Computed values

| compound | case | method | remark | d_TS(Si–N) of the bond cleaved in the reaction [Å] | lower bound on the imaginary frequency of the transition state [1/cm] |
|---|---|---|---|---|---|
| clean W(110) surface | reaction SiMe2(nBu)(NMe2) → SiMe2(nBu)* + NMe2* (SiMe2(nBu)(NMe2) = butyl(dimethylamino)dimethylsilane), A = 1.13 nm² per cell | r2SCAN+rVV10 | crowded by its periodic images | 2.18 | 80 |
| H/Ru(0001) (θ = 1 ML, fcc hollows) | reaction SiMe3(NMe2) → SiMe3* + NMe2* (SiMe3(NMe2) = (dimethylamino)trimethylsilane), A = 1.01 nm² per cell | r2SCAN+rVV10 | - | 2.51 | 134 |